Crystal  System  Theory  Remark  Aluminum-27 A-tensor principal value closest to zero [MHz]  Aluminum-27 A-tensor principal value ranked second by magnitude [MHz]  Largest-magnitude principal value of the ²⁷Al hyperfine tensor [MHz]
alpha-Al$_2$O$_3$  Zn$_{Al}$, charge +1, spin 1, about C3 symmetry, nucleus: Al with 6 O at 1.84 to 1.96 Å, 1.9 Å from the atom with the most spin, mean of 3 alike  DFT-HSE06  the isotropic part lacks core polarization  -6.47  -7.14  -7.62